Calculations on TiIrAl4 (Cmmm) with DFT-HSE06 yield a cell volume per atom of 18 Å^3/atom.